Computed values

* clean GaAs(001)-c(4×4)β surface, reaction PH3(g) → PH2* + H* (dissociative adsorption) at the two atoms of one dimer (bare As and bare As), the block's central dimer, A_cell = 1.28 nm²: r2SCAN+rVV10 (remark: not checked against measurements; other bonds change too) ΔE_rxn from the separated reactants to the product 1.07 eV
* Ru(10-15) surface reaction C4(star, ad) → CCC(ad) + C(ad), star-C4: three bare carbon atoms around a fourth: rev-vdW-DF2 (remark: not checked against measurements) reaction energy relative to isolated adsorbed species, without coadsorbate interactions -1.14 eV